Calculated properties

formula, symmetry, theory, 5d orbital population per Au atom (occupied states), occupied Au 5d band center relative to the valence band maximum [eV], 3d orbital population per Sc atom (occupied states), occupied Sc 3d band center relative to the valence band maximum [eV], 5s orbital population per Te atom (occupied states), occupied Te 5s band center relative to the valence band maximum [eV]
SrAuScTe₃, Pnma, r2SCAN+rVV10, 9.8, -4.49, 1.7, -2.67, 1.8, -11.39